- the gas-phase reaction InEtCl2 → InCl2 + Et: ωB97M-V//PBE0-D3(BJ) (remark: not checked against measurements) BDE_298 245.8 kJ/mol, Gibbs free energy of reaction at 298 K and 1 bar 193 kJ/mol, Gibbs free energy of reaction at 500 K and 1 bar 155 kJ/mol, Gibbs free energy of reaction at 700 K and 1 bar 118 kJ/mol
- gas-phase reaction TiCpCl3 → TiCpCl2 + Cl: r²SCAN-D4//PBE0-D3(BJ) BDE_298 375.9 kJ/mol
- gas-phase reaction Zr(NMe2)4(SMe2) → Zr(NMe2)4 + Me2S: CCSD(T)//PBE0-D3(BJ) (remark: not checked against measurements) BDE_298 42.8 kJ/mol
- gas-phase reaction Ni(CO)3 → Ni(CO)2 + CO: ωB97M-V//PBE0-D3(BJ) (remark: this method missed its lab check) BDE_298 125.1 kJ/mol, Gibbs free energy of reaction at 298 K and 1 bar 80 kJ/mol, Gibbs free energy of reaction at 500 K and 1 bar 48 kJ/mol, Gibbs free energy of reaction at 700 K and 1 bar 17 kJ/mol
- gas-phase reaction GeCl4(NHMe2) → GeCl4 + HNMe2: PBE0-D3(BJ) (remark: not checked against measurements) BDE_298 32.7 kJ/mol, reaction entropy ΔS$_r$ (298 K, 1 bar) 162 J/(mol K)
- gas-phase reaction InF2(OH) → InF2 + OH: r²SCAN-D4//PBE0-D3(BJ) (remark: not checked against measurements) BDE_298 319.2 kJ/mol
- gas-phase reaction ZrI(NMe2)3 → Zr(NMe2)3 + I: ωB97M(2)//PBE0-D3(BJ) (remark: not checked against measurements) BDE_298 395.6 kJ/mol
- gas-phase reaction WCl3(OiPr)3 → WCl3(OiPr)2 + OiPr: r²SCAN-D4//PBE0-D3(BJ) (remark: not checked against measurements) BDE_298 310.3 kJ/mol
- the gas-phase reaction AlMe2Cl(NH2Me) → AlMe2Cl + MeNH2: ωB97M(2)//PBE0-D3(BJ) (remark: this method missed its lab check) BDE_298 128.1 kJ/mol
- gas-phase reaction GaHEt2 → GaEt2 + H: r²SCAN-D4//PBE0-D3(BJ) (remark: not checked against measurements) BDE_298 324.5 kJ/mol
- gas-phase reaction Ta(NMe2)3 → Ta(NMe2)2 + NMe2: PBE0-D3(BJ) (remark: not checked against measurements) BDE_298 349.7 kJ/mol, reaction entropy ΔS$_r$ (298 K, 1 bar) 187 J/(mol K)
- gas-phase reaction Cr(dmamp)3 → Cr(dmamp)2 + dmamp, dmamp: 1-dimethylamino-2-methyl-2-propoxo: PBE0-D3(BJ) (remark: not checked against measurements) BDE_298 261.0 kJ/mol, reaction entropy ΔS$_r$ (298 K, 1 bar) 261 J/(mol K)